Simulation summary

## crystalline germanium (Fd-3m) with 3.4×10²⁰ cm⁻³ of aluminum impurities occupying 0.781% of the lattice sites, periodic neutral impurities, r2SCAN lattice of the undoped host, spin-orbit coupling neglected, conduction band minimum taken at the L point
DFT-r2SCAN results
remark: not checked against measurements
p/NA: 1

## 2H-MoSe2:As (P63/mmc, [As] = 5.0×10²⁰ cm⁻³, 1.56% of Se sites), bulk layered structure, periodically repeated neutral impurities, r2SCAN+rVV10 lattice of the pure host, spin-orbit coupling not included
LAK on r2SCAN+rVV10 geometries results
remark: not checked against measurements
p/NA: 1

## InAs (F-43m) with Si on 1.56% of the As sites (2.8×10²⁰ cm⁻³), periodic array of neutral dopants, at the undoped r2SCAN+rVV10 lattice, no spin-orbit coupling
DFT-r2SCAN results
remark: not checked against measurements
p/NA: 1

## c-Ge (Fd-3m) containing 1.4×10²¹ Al atoms per cm³ on lattice sites (3.12 at.%), periodic neutral impurities, r2SCAN lattice of the undoped host, spin-orbit coupling neglected, conduction band minimum taken at the L point
DFT-r2SCAN results
remark: not checked against measurements
p/NA: 1

## F-43m InAs containing 2.8×10²⁰ cm⁻³ of Cd_In defects (1.56% of In sites), regular array of uncharged dopant atoms, r2SCAN+rVV10-optimized cell of the undoped host, spin-orbit effects omitted
DFT-r2SCAN results
remark: not checked against measurements
p/NA: 1

## F-43m InAs containing 6.6×10²⁰ cm⁻³ of C_As defects (3.7% of As sites), regular array of uncharged dopant atoms, r2SCAN+rVV10-optimized cell of the undoped host, spin-orbit effects omitted
HSE06 on r2SCAN geometries results
remark: not checked against measurements
p/NA: 1
calculated host bandgap before doping: 0.399 eV

## As-doped 2H-WSe2 (P63/mmc, 6.25% of Se sites substituted, 2.0×10²¹ cm⁻³), bulk layered structure, periodically repeated neutral impurities, r2SCAN+rVV10 lattice of the pure host, spin-orbit coupling not included
LAK on r2SCAN+rVV10 geometries results
remark: not checked against measurements
p/NA: 1

## Si-substituted GaAs (F-43m, As-site dopant fraction 6.25%, dopant concentration 1.4×10²¹ cm⁻³), periodic dopants in charge state q = 0, undoped lattice parameters from r2SCAN, w/o SOC
DFT-r2SCAN results
remark: not checked against measurements
p/NA: 1

## F-43m InP containing 6.1×10²⁰ cm⁻³ of Ge_P defects (3.12% of P sites), regular array of uncharged dopant atoms, r2SCAN+rVV10-optimized cell of the undoped host, spin-orbit effects omitted
HSE06 on r2SCAN geometries results
remark: not checked against measurements
p/NA: 1
calculated host bandgap before doping: 1.397 eV

## 2H-WSe2:Ta (P63/mmc, [Ta] = 3.2×10²⁰ cm⁻³, 2% of W sites), bulk layered structure, periodically repeated neutral impurities, r2SCAN+rVV10 lattice of the pure host, spin-orbit coupling not included
r2SCAN on r2SCAN+rVV10 geometries results
remark: not checked against measurements
p/NA: 1

## F-43m GaAs containing 3.4×10²⁰ cm⁻³ of Si_As defects (1.56% of As sites), periodic dopants in charge state q = 0, undoped lattice parameters from r2SCAN, w/o SOC
DFT-r2SCAN results
remark: not checked against measurements
p/NA: 1

## 2H-MoSe2:Ta (P63/mmc, [Ta] = 6.7×10²⁰ cm⁻³, 4.17% of Mo sites), bulk layered structure, periodically repeated neutral impurities, r2SCAN+rVV10 lattice of the pure host, spin-orbit coupling not included
r2SCAN on r2SCAN+rVV10 geometries results
remark: not checked against measurements
p/NA: 1

## 2H-WSe2:V (P63/mmc, [V] = 5.0×10²⁰ cm⁻³, 3.12% of W sites), bulk layered structure, periodically repeated neutral impurities, r2SCAN+rVV10 lattice of the pure host, spin-orbit coupling not included
r2SCAN on r2SCAN+rVV10 geometries results
remark: not checked against measurements
p/NA: 1

## c-Ge (Fd-3m) containing 1.4×10²¹ B atoms per cm³ on lattice sites (3.12 at.%), periodic neutral impurities, r2SCAN lattice of the undoped host, spin-orbit coupling neglected, conduction band minimum taken at the L point
DFT-r2SCAN results
remark: not checked against measurements
p/NA: 1

## crystalline germanium (Fd-3m) with 3.4×10²⁰ cm⁻³ of indium impurities occupying 0.781% of the lattice sites, periodic neutral impurities, r2SCAN lattice of the undoped host, spin-orbit coupling neglected, conduction band minimum taken at the L point
TASK on r2SCAN geometries results
remark: not checked against measurements
p/NA: 1

## 4H-SiC (P63mc) at a substitutional Al doping level of 3.8×10²⁰/cm³ (0.781% of Si lattice sites), uncharged dopants in a regular array, each on a hexagonal site next to 4 carbon atoms, r2SCAN lattice as before doping, 3m symmetry at the dopant, SOC ignored
LAK on r2SCAN geometries results
remark: not checked against measurements; another form is close in energy, and other methods may prefer it
p/NA: 1

## c-Si (Fd-3m) containing 1.5×10²¹ Al atoms per cm³ on lattice sites (3.12 at.%), periodic dopants in charge state q = 0, undoped lattice parameters from r2SCAN, w/o SOC
LAK on r2SCAN geometries results
remark: not checked against measurements
p/NA: 1

## B-substituted SiGe (F-43m, Si-site dopant fraction 6.25%, dopant concentration 1.5×10²¹ cm⁻³), ordered alloy supercell, periodic charge-neutral doping, pristine r2SCAN lattice constants, SOC not included
LAK on r2SCAN geometries results
remark: not checked against measurements
p/NA: 1

## 2H-MoS2:P (P63/mmc, [P] = 7.7×10²⁰ cm⁻³, 2.08% of S sites), bulk layered structure, periodically repeated neutral impurities, r2SCAN+rVV10 lattice of the pure host, spin-orbit coupling not included
LAK on r2SCAN+rVV10 geometries results
remark: not checked against measurements
p/NA: 1

## 2H-MoSe2:As (P63/mmc, [As] = 6.7×10²⁰ cm⁻³, 2.08% of Se sites), bulk layered structure, periodically repeated neutral impurities, r2SCAN+rVV10 lattice of the pure host, spin-orbit coupling not included
r2SCAN on r2SCAN+rVV10 geometries results
remark: not checked against measurements
p/NA: 1

## Si3Ge (P-4m2) with a substitutional Al concentration of 1.9×10²⁰/cm³ (1.56% of Ge lattice sites), ordered alloy supercell, periodic charge-neutral doping, pristine r2SCAN lattice constants, SOC not included
DFT-r2SCAN results
remark: not checked against measurements
p/NA: 1

## F-43m SiGe containing 7.3×10²⁰ cm⁻³ of Ga_Ge defects (3.12% of Ge sites), ordered alloy supercell, periodic charge-neutral doping, pristine r2SCAN lattice constants, SOC not included
TASK on r2SCAN geometries results
remark: not checked against measurements
p/NA: 1

## GaAs (F-43m) with Zn on 1.56% of the Ga sites (3.4×10²⁰ cm⁻³), periodic array of neutral dopants, at the undoped r2SCAN lattice, no spin-orbit coupling
LAK on r2SCAN geometries results
remark: not checked against measurements
p/NA: 1

## heavily zinc-doped GaN (P63mc, 6.25% of the gallium replaced, 2.7×10²¹ dopant atoms/cm³), periodic dopants in charge state q = 0, undoped lattice parameters from r2SCAN, w/o SOC
TASK on r2SCAN geometries results
remark: not checked against measurements; one dopant per cell can't show mixed charge states
p/NA: 1

## 2H-MoS2:Nb (P63/mmc, [Nb] = 3.7×10²⁰ cm⁻³, 2% of Mo sites), bulk layered structure, periodically repeated neutral impurities, r2SCAN+rVV10 lattice of the pure host, spin-orbit coupling not included
r2SCAN on r2SCAN+rVV10 geometries results
remark: not checked against measurements
p/NA: 1

## crystalline silicon (Fd-3m) with 3.9×10²⁰ cm⁻³ of boron impurities occupying 0.781% of the lattice sites, periodic dopants in charge state q = 0, undoped lattice parameters from r2SCAN, w/o SOC
DFT-r2SCAN results
remark: not checked against measurements
p/NA: 1

## Si3Ge (P-4m2) with B on 2.08% of the Ge sites (2.5×10²⁰ cm⁻³), ordered alloy, periodic array of neutral dopants, at the undoped r2SCAN lattice, no spin-orbit coupling
TASK on r2SCAN geometries results
remark: not checked against measurements
p/NA: 1

## Si (Fd-3m) with Tl on 3.12% of the Si sites (1.5×10²¹ cm⁻³), periodic array of neutral dopants, at the undoped r2SCAN lattice, no spin-orbit coupling
LAK on r2SCAN geometries results
remark: not checked against measurements
p/NA: 1

## c-Ge (Fd-3m) containing 1.4×10²¹ Ga atoms per cm³ on lattice sites (3.12 at.%), periodic neutral impurities, r2SCAN lattice of the undoped host, spin-orbit coupling neglected, conduction band minimum taken at the L point
TASK on r2SCAN geometries results
remark: not checked against measurements
p/NA: 1

## InAs (F-43m) with Zn on 3.12% of the In sites (5.6×10²⁰ cm⁻³), periodic array of neutral dopants, at the undoped r2SCAN+rVV10 lattice, no spin-orbit coupling
TASK on r2SCAN geometries results
remark: not checked against measurements
p/NA: 1

## crystalline germanium (Fd-3m) with 8.1×10²⁰ cm⁻³ of boron impurities occupying 1.85% of the lattice sites, periodic neutral impurities, r2SCAN lattice of the undoped host, spin-orbit coupling neglected, conduction band minimum taken at the L point
LAK on r2SCAN geometries results
remark: not checked against measurements
p/NA: 1

## F-43m InP containing 7.3×10²⁰ cm⁻³ of Mg_In defects (3.7% of In sites), regular array of uncharged dopant atoms, r2SCAN+rVV10-optimized cell of the undoped host, spin-orbit effects omitted
LAK on r2SCAN geometries results
remark: not checked against measurements
p/NA: 1